Within PBEsol ΔSCF on r²SCAN+rVV10 geometries, a Cl atom (bonded to 3 Y of the surface) of reacted MoO2Cl2 (split into ClMoO2 (on O and Y) and Cl (on Y)) on bare bixbyite Y2O3(111) (coverage 0.52 per nm²) (remark: not checked against measurements; other products may be lower) is found to have a core-level Cl 2p3/2 binding-energy shift (relative to Cl bonded to Mo in gaseous MoO2Cl2) of -3.34 eV.

Al-site As (As_Al) in monoclinic Al3YN4 in Cm (chemically ordered alloy, 2a site, 4 N neighbors, mean bond length 1.96 Å) was studied in r²SCAN with HSE06 band edges (remark: a charge may not be stable; the host's gap may be too narrow), where its transition level above valence band (-2/-3) equals 3.53 eV and its transition level below conduction band (-2/-3) equals 0.18 eV.